formula	space group	functional	energy spacing of the two uppermost valence bands [eV]
C10H6N4O4S2	P21/c	r2SCAN+rVV10	0.00